Simulation summary

Task: estimate the PBE result for cubic strontium titanate (#221) ((001) plane strained biaxially by -4.5%).
Answer: density 5.286 g/cm³, mean distance to the nearest neighbour 2.068 Å, shortest distance from Ti to its first shell of neighbours 1.882 Å, longest distance from Ti to its first shell of neighbours 2.034 Å and strain normal to the (001) plane 3.237 %
Measurements on unstrained SrTiO3 (Pm-3m) find a density of 5.11 g/cm³ (theoretical full density).

Task: estimate the r2SCAN result for monoclinic ordered W$_{0.375}$Mo$_{0.625}$N (#12) (remark: doubtful: the cells may differ in a second way, such as a distortion that only some of them made, so their differences needn't come from the stated change).
Answer: density 11.81 g/cm³, mean distance to the nearest neighbour 2.169 Å, lattice constant a 9.860 Å, lattice constant b 5.690 Å and lattice constant c 5.729 Å